| Compound | Symmetry | Case | Functional | Remark | Result |
|---|---|---|---|---|---|
| AlIn2P3 | C2221, No. 20 | - | HSE | - | calculated largest energy gap near the Fermi level 2.217 eV; calculated HOMO-LUMO gap 2.217 eV |
| In4ScY2La (10-10) surface | R-3m, No. 166 | 7.6 Å thick film | DFT-LDA | - | workfunction 3.5 eV |
| Ti5NaSe8 | C2/m, No. 12 | Se_{i}⁰ defect, 28-atom simulation cell | DFT-LDA | - | density of electronic states g(E) within roughly 0.4 eV on either side of the Fermi level 0.670 states/eV per atom |
| Zr2N2S (11-20) surface | P-3m1, No. 164 | 3.6 Å thick film | HSE03 | - | calculated smallest direct gap 1.668 eV |
| Fe3MnNb4 | Im-3m, No. 229 | - | DFT-LDA | - | net spin moment 0.3 μB/atom |
| Lu2Ge2O7 | C2/m | neutral O vacancy (site 2 of 3), 33-atom cell, from the pure elements | MACE-MPA-0+D3(BJ) (machine-learned potential) | - | formation energy E_f 4.6 eV |
| AuSrBa2 | P4/mmm, No. 123 | Au_{i}⁰ defect, supercell size: 32 atoms, reference: pure elements | r²SCAN+SOC | doubtful: it includes the strain energy of another functional's geometry | formation energy E_f -1.7 eV |
| Hg2MgSe3 (100) surface | Imm2, No. 44 | 10.8 Å thick film | EV93 | - | calculated E_g 1.3 eV |
| BaTi4O6 | P4/mmm | neutral O vacancy (4-fold site), 33-atom cell | HSEsol | - | density of electronic states g(E) within roughly 0.4 eV on either side of the Fermi level 0.341 states/eV per atom |
| Cu3Ni (110) surface | P4/mmm, No. 123 | 3.5 Å thick film | mBEEF | - | spin polarization near E_F -43.93 %; highest spin magnetic moment among all atomic sites 0.795 μ_B |
| AlIn3N3As | P3m1, No. 156 | Sn_{As} defect, 1/4 substitution | optB86b-vdW | - | density of electronic states g(E) within roughly 0.4 eV on either side of the Fermi level 0.116 states/eV per atom |
| Nb3W6Ta2Mo | Immm | - | HISS | - | density of electronic states g(E) within roughly 0.4 eV on either side of the Fermi level 0.544 states/eV per atom; ΔH_mix relative to NbW2Mo (Immm) and NbW2Ta (Immm) 0.083 meV per atom |
| IrPdCuGa | F-43m | (110) surface, 8.4 Å film | BEEF-vdW | - | density of electronic states g(E) within roughly 0.2 eV on either side of the Fermi level 0.546 states/eV per atom |
| IrSn | P-3m1 | Mo substituting for Sn, 1 in 18 | SOGGA | - | density of electronic states g(E) within roughly 0.4 eV on either side of the Fermi level 0.440 states/eV per atom |
| Pt2Si | P31m | Sb substituting for Pt (11-fold site), 1 in 18 | GGA-PBEsol | - | density of electronic states g(E) within roughly 0.4 eV on either side of the Fermi level 0.202 states/eV per atom |
| Mn2ZrWO8 | Cmmm | (010) surface, 7.0 Å film | r²SCAN+rVV10 | not the ground state | net spin moment 0.7 μB/atom |
| xifengite (Fe5Si3) | - | Ga_{Fe} defect (15-fold site), 1/20 substitution | PBEsol+DMFT | - | largest long-lived d-shell local moment in the paramagnetic state 1.163 μ_B; largest unscreened (instantaneous) d-shell local moment 2.024 μ_B |
| AlGa2Pd4Ca | R-3m, No. 166 | - | HSEsol | - | density of electronic states g(E) within roughly 0.2 eV on either side of the Fermi level 0.315 states/eV per atom |
| Ca3Ga4Al2 | C2/m | (010) surface, 8.8 Å film | HSE | - | calculated E_g 0.0 eV |
| Al2Co3Nb | P4/mmm, No. 123 | Ge_{Al} defect, 1/8 substitution | r²SCAN | - | cell parameter a 2.775 angstrom; c-axis length 9.443 angstrom; ⟨d_NN⟩ (dopant site, 8-fold coordination) 2.415 angstrom; ΔV/V (per-atom volumes) -0.028 % |
| Cu2Ru6Ti7Ta | Cm, No. 8 | near configuration | HSE | doubtful: it includes the strain energy of another functional's geometry | defect pairing energy (negative when pairing is favourable) 0.056 eV |
| natrochalcite-type NaH3Co2Mo2O10 | - | Cu_{Co} defect, 1/4 substitution | r²SCAN | - | highest spin magnetic moment among all atomic sites 2.640 μ_B |
| Te4O9 | R-3, No. 148 | Sn_{Te} defect (4-fold site), 1/8 substitution | HSE | - | calculated largest energy gap near the Fermi level 3.613 eV; calculated HOMO-LUMO gap 3.613 eV |
| V2NAs | P63/mmc | (11-20) surface, 4.6 Å film | GGA-PBEsol | - | workfunction 4.4 eV |
| TlBeCl3 | C2/m, No. 12 | - | GGA-PBEsol | - | atomic volume 24 Å³/atom |
| AlMg2Ca3 | - | (110) thin film, thickness ~11 Å, La replacing the outermost Ca atoms | SCAN+rVV10 | - | calculated E_g 0.0 eV |
| CrMo4Ta3 (110) surface | P4/mmm, No. 123 | 6.7 Å thick film | HSE | - | density of electronic states g(E) within roughly 0.2 eV on either side of the Fermi level 0.832 states/eV per atom |
| Ga4CuNi3Ca2 | P-4m2, No. 115 | v_{Ni}⁰ defect (5-fold site), supercell size: 30 atoms, reference: pure elements | HSE | doubtful: it includes the strain energy of another functional's geometry | formation energy E_f 0.8 eV |
| Zr3TiAs4 | P3m1 | (11-20) surface, 3.7 Å film | r²SCAN | - | surface energy per unit area 1.1 J m⁻² |
| NiAu6Cu5 | Immm | (001) surface, 11.9 Å film | r²SCAN | - | density of electronic states g(E) within roughly 0.2 eV on either side of the Fermi level 0.373 states/eV per atom |
| MoNb | Pm-3m, No. 221 | - | DFT-LDA | - | density of electronic states g(E) within roughly 0.2 eV on either side of the Fermi level 0.575 states/eV per atom; average Fermi velocity 8.577 10⁵ m/s |
| GaInZn2Sr | Imm2, No. 44 | - | MACE-MPA-0 (machine-learned potential) | - | shear modulus (VRH average) 25.68 GPa; VRH-averaged elastic modulus E 64.58 GPa; ν_H 0.258; aggregate compressional wave velocity V_P 3.656 km s⁻¹; isotropic aggregate V_S 2.090 km s⁻¹; Debye temperature from elastic constants 243.9 K |